First-principles data

According to PBEsol, the (11-20) face of hexagonal ScLuY2O6 (space group P-6m2) (7.2-Å-thick slab) has an ionization potential of 4.67 eV.

According to MS0, the (11-20) face of rhombohedral SnSrS3 (space group R-3) (6.8-Å-thick slab) has an ionization potential of 6.02 eV.

At the HISS level, the (001) surface of MgZnS2 (space group Pnma) (13.7 Å film) shows an ionization potential of 6.74 eV.

At the r2SCAN+D4 level, the (111) face of cubic K2Po (space group Fm-3m) (4.8-Å-thick slab) shows an ionization potential of 3.51 eV.

At the HSE06 level, the (11-20) face of rhombohedral Ga3In2PSb4 (space group R3m) (8.7-Å-thick slab) shows an ionization potential of 5.05 eV.

At the PBEsol level, a Se_S center (site 4 of 6) in a sheet of Sb3AsS6 (1 out of 18) (remark: doubtful) shows an ionization potential of 5.38 eV.

At the r2SCAN+rVV10 level, the (010) surface of MnGa2O4 (space group C2/m) (6.0 Å film) (remark: not the ground state) shows an ionization potential of 4.79 eV.

At the HSE06 level, the (100) face of tetragonal ordered Cd0.4Zn0.6Se (space group I-4m2) (8.2-Å-thick slab) shows an ionization potential of 6.23 eV.

According to HSE06, a two-dimensional structure of orthorhombic ordered GeSe0.5Te0.5 (space group Pmc21) (2-layer slab) (remark: doubtful: the cells may differ in a second way, such as a distortion that only some of them made, so their differences needn't come from the stated change) has an ionization potential of 4.34 eV.

According to HSE06, the (11-20) face of trigonal SrBaLi2Sb2 (space group P-3m1) (7.2-Å-thick slab) has an ionization potential of 3.83 eV.

According to HSE06, the (110) face of tetragonal AlNiS2 (space group I-42d) (5.5-Å-thick slab) has an ionization potential of 5.82 eV.

At the EV93 level, the (100) face of orthorhombic AlIn4As2Sb3 (space group Imm2) (8.9-Å-thick slab) shows an ionization potential of 4.35 eV.

At the LDA+U level, the (110) face of monoclinic Ti3Pb2O8 (space group C2/m) (16.0-Å-thick slab) shows an ionization potential of 5.55 eV.

At the PBEsol level, the (11-20) face of rhombohedral NiRuTa2Si2 (space group R3m) (4.1-Å-thick slab) shows an ionization potential of 4.39 eV.

According to HSE06, the (110) face of orthorhombic PdRb2Cl3I (space group Amm2) (8.2-Å-thick slab) has an ionization potential of 6.12 eV.

At the r²SCAN level, the (11-20) surface of NaCd4P3 (space group R-3m) (10.8 Å film) shows an ionization potential of 4.77 eV.

At the r2SCAN+rVV10 level, a two-dimensional structure of trigonal CoS2O6F2 (space group P-3) (2-layer slab) shows an ionization potential of 6.43 eV.

According to HSE06, the (11-20) face of trigonal TlGeSbBr6 (space group P312) (3.6-Å-thick slab) has an ionization potential of 6.90 eV.

According to PBEsol, the (100) face of tetragonal ordered Mg0.2Cd0.8S (space group I-4m2) (6.2-Å-thick slab) has an ionization potential of 5.85 eV.

According to PBEsol, the (110) surface of Zr2N2O (space group C2/m) (11.7 Å film) has an ionization potential of 4.93 eV.

According to PBEsol+D3(BJ), the (100) face of orthorhombic ordered AlP0.5As0.5 (space group Pmn21) (5.9-Å-thick slab) has an ionization potential of 5.56 eV.

At the PBEsol level, a sheet of SbSeO (space group C2) (2 layers) shows an ionization potential of 4.93 eV.

According to PBEsol, the (100) face of tetragonal ordered CdSe0.8Te0.2 (space group I-4) (9.7-Å-thick slab) has an ionization potential of 5.48 eV.

According to HSE06, the (11-20) face of rhombohedral WRaF6 (space group R-3m) (7.6-Å-thick slab) has an ionization potential of 4.75 eV.

At the vdW-DF3-opt2 level, the (010) face of monoclinic TiZrTe3 (space group P21/m) (7.6-Å-thick slab) shows an ionization potential of 4.82 eV.

According to HSE06, the (100) face of orthorhombic ordered AlP0.6Sb0.4 (space group Imm2) (8.1-Å-thick slab) has an ionization potential of 5.82 eV.

According to PBEsol, the (100) surface of Mg2AgAlSe4 (space group I-42m) (8.9 Å film) has an ionization potential of 5.91 eV.

According to HSE06, the (100) face of orthorhombic BiSr2RbO5 (space group Immm) (8.5-Å-thick slab) has an ionization potential of 5.12 eV.

According to r²SCAN, the (101) face of tetragonal GaAuSe2 (space group I-42m) (10.3-Å-thick slab) has an ionization potential of 6.08 eV.

According to SCAN+rVV10, the (001) surface of RbTlAu2I4 (space group I222) (8.7 Å film) (remark: doubtful: the result may owe much to the strain of another method's geometry) has an ionization potential of 6.20 eV.

According to SCAN+rVV10, the (110) surface of InAl2As3 (space group Cmc21) (12.3 Å film) has an ionization potential of 5.46 eV.

According to PBEsol, the (11-20) face of rhombohedral CsIF6 (space group R-3) (16.2-Å-thick slab) has an ionization potential of 7.63 eV.